crystal; space group; system; theory; DOS near EF (about ±0.2 eV) [states/eV per atom]
PtPd6Au2; C2/m, #12; (100)-oriented surface, 16.7 Å thick layer; r2SCAN; 1.507